{"formula": "Al12Mn", "sg": "No. 204", "case": "+1.5% biaxial strain in the (001) plane, other dimensions held", "xc": "MACE-MPA-0 (machine-learned potential)", "elastic strain energy [meV per atom]": 3.760, "mean biaxial stress (tension positive) [GPa]": 2.458}
{"formula": "Ru6Si5Ti", "sg": "No. 65", "case": "+0.5% uniaxial strain along [010]", "xc": "MACE-MPA-0 (machine-learned potential)", "elastic strain energy [meV per atom]": 0.312, "uniaxial tensile stress (negative in compression) [GPa]": 1.555}